Simulation summary

Mg4InSn3 (space group Pmmm, #47) by r²SCAN => electrons per atom (filled shells, In 5s) 1.5, band centre from the Fermi level (filled shells, In 5s) -5.37 eV, electrons per atom (filled shells, In 5p) 2.7, band centre from the Fermi level (filled shells, In 5p) -3.22 eV, electrons per atom (filled shells, Sn 5s) 1.7, band centre from the Fermi level (filled shells, Sn 5s) -7.20 eV